DFT results

SiP2, sheet by N12 => calculated widest band gap in the vicinity of the Fermi level 1.654 eV, calculated energy separation between the highest filled and lowest empty states 1.654 eV
monoclinic Cd3SbBr3 (Pm, monoclinic), substitutional Hg impurity at the Cd site (site 1 of 3), 1 in 12 by WC => calculated widest band gap in the vicinity of the Fermi level 0.799 eV, calculated energy separation between the highest filled and lowest empty states 0.799 eV
wurtzite MgTe, substitutional P impurity at the Mg site, 1 in 24 by DD-r2SCANH => calculated widest band gap in the vicinity of the Fermi level 2.265 eV, calculated energy separation between the highest filled and lowest empty states 2.265 eV, M_tot per cell 1 μB, largest on-site spin moment 0.323 μB; vs expt.: undoped MgTe (β, wurtzite, P63mc): band gap = 3.49 eV (direct)
wurtzite CdSe, substitutional Zn impurity at the Cd site, 12.5% Zn by HSE06 => calculated widest band gap in the vicinity of the Fermi level 1.586 eV, calculated energy separation between the highest filled and lowest empty states 1.586 eV; vs expt.: undoped CdSe (P63mc): band gap = 1.7 eV (bulk)
alpha′-Ga2S3 (Cc, monoclinic), substitutional Na impurity at the Ga site (site 2 of 2), 1 in 12 by PBEsol => calculated widest band gap in the vicinity of the Fermi level 1.397 eV, calculated energy separation between the highest filled and lowest empty states 1.397 eV; vs expt.: undoped Ga2S3 (Cc): band gap = 3.2 eV
ScF3 (R-3c), neutral F interstitial, 32-atom cell by DD-RSH-CAM (remark: doubtful) => calculated widest band gap in the vicinity of the Fermi level 8.485 eV
elpasolite CrNaK2F6 by HSE06 => calculated widest band gap in the vicinity of the Fermi level 5.892 eV, calculated energy separation between the highest filled and lowest empty states 5.892 eV, largest on-site spin moment 2.574 μB
rutile HfO2 (P4_2/mnm, tetragonal), neutral O vacancy, 24-atom cell by HSE06 => calculated widest band gap in the vicinity of the Fermi level 3.084 eV, calculated energy separation between the highest filled and lowest empty states 2.104 eV; vs expt.: undoped HfO2 (amorphous): band gap = 5.7 eV (electron energy loss spectroscopy)
LiTlZnSe2 (P3m1) by DD-r2SCANH => calculated widest band gap in the vicinity of the Fermi level 1.771 eV, calculated energy separation between the highest filled and lowest empty states 1.771 eV
Mg6CdZnO8 (Cmmm), Sb substituting for Mg (site 2 of 2), 1 in 12 by HSE06 => calculated widest band gap in the vicinity of the Fermi level 1.676 eV, calculated energy separation between the highest filled and lowest empty states 0.000 eV
tetragonal GaAgS2, substitutional N impurity at the S site, 1 in 16 by LDA => calculated widest band gap in the vicinity of the Fermi level 0.802 eV, calculated energy separation between the highest filled and lowest empty states 0.000 eV; vs expt.: undoped GaAgS2 (I-42d): band gap = 2.73 eV
monoclinic ordered Sn0.125Ge0.25Si0.625 (Pm, monoclinic), substitutional P impurity at the Ge site (next to 3 Si and 1 Sn), 1 in 8 by HSE06 => calculated widest band gap in the vicinity of the Fermi level 0.626 eV, calculated energy separation between the highest filled and lowest empty states 0.000 eV
monoclinic Zn6S5Se (Cm, monoclinic), neutral H interstitial, 36-atom cell by HSE06 => calculated widest band gap in the vicinity of the Fermi level 1.367 eV, calculated energy separation between the highest filled and lowest empty states 1.066 eV, M_tot per cell 1 μB, largest on-site spin moment 0.155 μB
tetragonal SnAg2MgSe4 (I-42m, tetragonal) by WC => calculated widest band gap in the vicinity of the Fermi level 0.494 eV, calculated energy separation between the highest filled and lowest empty states 0.000 eV
orthorhombic Zn3S2Se (Cmc2_1, orthorhombic), substitutional In impurity at the Zn site (site 3 of 3), 16.7% In by HSE06 (remark: doubtful: the moment doesn't fit the electron count, so bands are partly filled on this k-mesh) => calculated widest band gap in the vicinity of the Fermi level 1.407 eV, calculated energy separation between the highest filled and lowest empty states 0.000 eV, M_tot per cell 0.748 μB, largest on-site spin moment 0.231 μB
Tl2Pt2O7 (Fd-3m), Ga substituting for Tl, 1 in 8 by DD-RSH-CAM => calculated widest band gap in the vicinity of the Fermi level 2.297 eV, calculated energy separation between the highest filled and lowest empty states 2.297 eV
wurtzite-stannite Cu2ZnGeS4 (Pmn21), Si substituting for Ge, 1 in 4 by HSE12 => calculated widest band gap in the vicinity of the Fermi level 2.424 eV, calculated energy separation between the highest filled and lowest empty states 2.424 eV; vs expt.: undoped Cu2ZnGeS4 (wurtz-stannite, Pmn21): band gap = 2.25 eV (direct)
GeBi4Te7 (P-3m1), Se substituting for Te (site 3 of 4), 14.3% Se by GLLB-SC => calculated widest band gap in the vicinity of the Fermi level 1.006 eV, calculated energy separation between the highest filled and lowest empty states 1.006 eV; vs expt.: undoped GeBi4Te7 (P-3m1): band gap = 0.22 eV (0 K)
monoclinic ordered Ba0.5Sr0.25Ca0.25O (P2/m, monoclinic), neutral Ba vacancy (site 1 of 2), 32-atom cell by r2SCAN+D4 => calculated widest band gap in the vicinity of the Fermi level 2.977 eV, calculated energy separation between the highest filled and lowest empty states 0.049 eV
pinchite (Hg5O4Cl2), neutral O self-interstitial, 44-atom cell by r²SCAN => calculated widest band gap in the vicinity of the Fermi level 0.482 eV, calculated energy separation between the highest filled and lowest empty states 0.482 eV
orthorhombic ordered Cd0.75Zn0.25Se0.5Te0.5 (Amm2, orthorhombic), neutral Te-on-Zn antisite defect, 32-atom cell by DD-r2SCANH => calculated widest band gap in the vicinity of the Fermi level 1.101 eV, calculated energy separation between the highest filled and lowest empty states 1.101 eV, M_tot per cell 2 μB, largest on-site spin moment 0.692 μB
MgCdI4 (R-3m), Cu substituting for Cd, 1 in 4 by HSE06+D3(BJ) => calculated widest band gap in the vicinity of the Fermi level 1.641 eV, calculated energy separation between the highest filled and lowest empty states 1.224 eV, M_tot per cell 1 μB, largest on-site spin moment 0.415 μB
Zn2SnGeP4 (I-4), Cu substituting for Zn (site 2 of 2), 6.25% Cu by HSE06 => calculated widest band gap in the vicinity of the Fermi level 1.731 eV, calculated energy separation between the highest filled and lowest empty states 0.000 eV
La2ZnPtO6 (R-3), neutral O vacancy, 30-atom cell by HSE06 => calculated widest band gap in the vicinity of the Fermi level 2.768 eV, calculated energy separation between the highest filled and lowest empty states 2.768 eV